Within r2SCAN meta-GGA, the (100) surface of CdBiS2Br (C2/m) (13.2 Å film) is found to have a theoretical bandgap energy of 1.01 eV.

A slab cut parallel to the (112̄0) plane of Ba1 O2 Sr1 (roughly 8 Å in thickness, a {110} face of the cubic parent, outermost barium substituted with lead) was studied in HSE06@PBE, where its theoretical bandgap energy equals 3.95 eV.